With DFT (r2SCAN), we obtain for LaAuGa₃ [I4̄m2, tetragonal] a reflectivity for light of wavelength 450 nm of 60 %, a reflectivity for light of wavelength 550 nm of 59 %, a reflectivity for light of wavelength 633 nm of 59 % and a reflectivity for light of wavelength 650 nm of 58 %. With DFT (r2SCAN), we obtain for YNiRu2C [P4/mmm] a reflectivity for light of wavelength 450 nm of 47 %, a reflectivity for light of wavelength 550 nm of 50 %, a reflectivity for light of wavelength 633 nm of 51 % and a reflectivity for light of wavelength 650 nm of 51 %. Calculations on TaRh₆Zn₅ [Cmmm, orthorhombic] with DFT (r2SCAN) yield a reflectivity for light of wavelength 450 nm of 52 %, a reflectivity for light of wavelength 550 nm of 50 %, a reflectivity for light of wavelength 633 nm of 51 % and a reflectivity for light of wavelength 650 nm of 52 %. Calculations on ScHf₅P₆ [C2/m, monoclinic] with DFT (r2SCAN) yield a reflectivity for light of wavelength 450 nm of 35 %, a reflectivity for light of wavelength 550 nm of 36 %, a reflectivity for light of wavelength 633 nm of 36 % and a reflectivity for light of wavelength 650 nm of 37 %. With DFT (r2SCAN), we obtain for Y₂IrB₆ [Pbam, orthorhombic] a reflectivity for light of wavelength 450 nm of 40 %, a reflectivity for light of wavelength 550 nm of 42 %, a reflectivity for light of wavelength 633 nm of 43 % and a reflectivity for light of wavelength 650 nm of 43 %. Calculations on Pt₃CuZn₄ [I4/mmm, tetragonal] with DFT (r2SCAN) yield a reflectivity for light of wavelength 450 nm of 52 %, a reflectivity for light of wavelength 550 nm of 57 %, a reflectivity for light of wavelength 633 nm of 64 % and a reflectivity for light of wavelength 650 nm of 66 %. Calculations on TiNiSi-type LaPtSn with DFT (r2SCAN) yield a reflectivity for light of wavelength 450 nm of 44 %, a reflectivity for light of wavelength 550 nm of 45 %, a reflectivity for light of wavelength 633 nm of 41 % and a reflectivity for light of wavelength 650 nm of 42 %. With DFT (r2SCAN), we obtain for BaSr₂In₉ [R3̄m, rhombohedral] a reflectivity for light of wavelength 450 nm of 67 %, a reflectivity for light of wavelength 550 nm of 71 %, a reflectivity for light of wavelength 633 nm of 72 % and a reflectivity for light of wavelength 650 nm of 72 %. With DFT (r2SCAN), we obtain for BaAgSi [Immm] a reflectivity for light of wavelength 450 nm of 40 %, a reflectivity for light of wavelength 550 nm of 48 %, a reflectivity for light of wavelength 633 nm of 55 % and a reflectivity for light of wavelength 650 nm of 56 %. With DFT (r2SCAN), we obtain for FeAgZn4 [P4/mmm] a reflectivity for light of wavelength 450 nm of 64 %, a reflectivity for light of wavelength 550 nm of 60 %, a reflectivity for light of wavelength 633 nm of 64 % and a reflectivity for light of wavelength 650 nm of 65 %. With DFT (r2SCAN), we obtain for Y₃Pt₁₂Sb [P4/mmm, tetragonal] a reflectivity for light of wavelength 450 nm of 62 %, a reflectivity for light of wavelength 550 nm of 56 %, a reflectivity for light of wavelength 633 nm of 52 % and a reflectivity for light of wavelength 650 nm of 52 %. Calculations on La₂HgC₂ [C2/c, monoclinic] with DFT (r2SCAN) yield a reflectivity for light of wavelength 450 nm of 39 %, a reflectivity for light of wavelength 550 nm of 53 %, a reflectivity for light of wavelength 633 nm of 57 % and a reflectivity for light of wavelength 650 nm of 58 %. With DFT (r2SCAN), we obtain for Li(O₂)₄ [R3̄m, rhombohedral] a reflectivity for light of wavelength 450 nm of 11 %, a reflectivity for light of wavelength 550 nm of 7 %, a reflectivity for light of wavelength 633 nm of 3 % and a reflectivity for light of wavelength 650 nm of 3 %. With DFT (r2SCAN), we obtain for Sc₃Au [Immm, orthorhombic] a reflectivity for light of wavelength 450 nm of 44 %, a reflectivity for light of wavelength 550 nm of 51 %, a reflectivity for light of wavelength 633 nm of 51 % and a reflectivity for light of wavelength 650 nm of 52 %. With DFT (r2SCAN), we obtain for ScPtAs [P6̄2m, hexagonal] a reflectivity for light of wavelength 450 nm of 47 %, a reflectivity for light of wavelength 550 nm of 50 %, a reflectivity for light of wavelength 633 nm of 48 % and a reflectivity for light of wavelength 650 nm of 48 %. Calculations on BaMg9Au2 [I41/amd] with DFT (r2SCAN) yield a reflectivity for light of wavelength 450 nm of 70 %, a reflectivity for light of wavelength 550 nm of 69 %, a reflectivity for light of wavelength 633 nm of 72 % and a reflectivity for light of wavelength 650 nm of 73 %.